Simulation summary

Task: estimate the transition-state theory on rev-vdW-DF2//r2SCAN+rVV10 (no better than guessing on published processes) result for the initial uptake of MoCl5 after the inhibitor CF3COOH (100 Pa; a layer with a one-molecule gap in each cell wherever it stays) on bare TiN(100) vs. amorphous SiO2 (4.1 OH nm⁻²) (precursor at 10 Pa) (remark: this method missed its lab check on sticking probabilities; first steps on ideal surfaces, not a film's selectivity; one patch of a glass that a learned potential made; the limits are for a further step that takes 1 s or no time; the slab has a lower form; this approach missed its lab check on selectivity; uptake on TiN(100) is rough).
Answer: lower limit of log10 of the uptake rate on TiN(100) over that on SiO2 (250 °C) -10.0, lower limit of log10 of the uptake rate on TiN(100) over that on SiO2 (400 °C) -11.0, lower limit of log10 of the uptake rate on TiN(100) over that on SiO2 (550 °C) -11.6, upper limit of log10 of the uptake rate on TiN(100) over that on SiO2 (250 °C) 1.8, upper limit of log10 of the uptake rate on TiN(100) over that on SiO2 (400 °C) 1.6 and upper limit of log10 of the uptake rate on TiN(100) over that on SiO2 (550 °C) 1.2